Computed values

| compound | space group | theory | result |
|---|---|---|---|
| Y<sub>3</sub>CuZn<sub>2</sub> | No. 65 | r2SCAN | mean Bader charge (Y) 1.49 e; mean Bader charge (Cu) -1.61 e; mean Bader charge (Zn) -1.43 e |
| SrNi<sub>4</sub>C | No. 191 | r2SCAN | mean Bader charge (Sr) 1.27 e; mean Bader charge (Ni) -0.07 e; mean Bader charge (C) -1.00 e |
| Sr2AgZn | Amm2 | r2SCAN | mean Bader charge (Sr) 1.25 e; mean Bader charge (Ag) -1.40 e; mean Bader charge (Zn) -1.09 e |
| C<sub>7</sub>H<sub>7</sub>NO<sub>4</sub>Se | No. 19 | r2SCAN+rVV10 | mean Bader charge (C) 0.26 e; mean Bader charge (H) 0.37 e; mean Bader charge (O) -1.18 e; mean Bader charge (N) -1.33 e; mean Bader charge (Se) 1.67 e |
| Ca<sub>2</sub>SbS | No. 166 | r2SCAN+rVV10 | mean Bader charge (Ca) 1.45 e; mean Bader charge (Sb) -1.36 e; mean Bader charge (S) -1.54 e |
| LaNi4As2 | R-3m | r2SCAN | mean Bader charge (La) 1.50 e; mean Bader charge (Ni) -0.02 e; mean Bader charge (As) -0.70 e |
| BaAs<sub>2</sub>Te<sub>2</sub>Se<sub>6</sub> | No. 2 | r2SCAN+rVV10 | mean Bader charge (Ba) 1.50 e; mean Bader charge (As) 0.54 e; mean Bader charge (Te) 0.42 e; mean Bader charge (Se) -0.57 e |
| K<sub>3</sub>RaBr<sub>4</sub> | No. 194 | r2SCAN+rVV10 | mean Bader charge (K) 0.83 e; mean Bader charge (Ra) 1.01 e; mean Bader charge (Br) -0.86 e |
| Ba<sub>4</sub>Rh<sub>2</sub>Ag<sub>5</sub> | No. 10 | r2SCAN | mean Bader charge (Ba) 1.18 e; mean Bader charge (Rh) -0.92 e; mean Bader charge (Ag) -0.58 e |
| Ba<sub>3</sub>Zn<sub>2</sub>Ge<sub>2</sub> | No. 12 | r2SCAN | mean Bader charge (Ba) 1.17 e; mean Bader charge (Zn) -0.48 e; mean Bader charge (Ge) -1.27 e |
| In<sub>2</sub>TeS<sub>2</sub> | No. 109 | r2SCAN+rVV10 | mean Bader charge (In) 1.14 e; mean Bader charge (Te) -0.50 e; mean Bader charge (S) -0.89 e |
| LaMg<sub>12</sub> | No. 139 | r2SCAN | mean Bader charge (La) 1.12 e; mean Bader charge (Mg) 0.57 e |
| LaPdAl<sub>2</sub> | No. 63 | r2SCAN | mean Bader charge (La) 1.48 e; mean Bader charge (Pd) -2.64 e; mean Bader charge (Al) 0.58 e |
| AcGaZrO<sub>5</sub> | No. 15 | r2SCAN | mean Bader charge (Ga) 1.90 e; mean Bader charge (Ac) 2.34 e; mean Bader charge (Zr) 2.69 e; mean Bader charge (O) -1.39 e |
| C<sub>8</sub>H<sub>18</sub>N<sub>2</sub>NiO<sub>6</sub> | No. 4 | r2SCAN+rVV10 | mean Bader charge (N) -1.10 e; mean Bader charge (H) 0.22 e; mean Bader charge (Ni) 1.30 e; mean Bader charge (C) 0.58 e; mean Bader charge (O) -1.27 e |
| SmRhGe | No. 62 | r2SCAN | mean Bader charge (Sm) 1.50 e; mean Bader charge (Rh) -0.99 e; mean Bader charge (Ge) -0.51 e |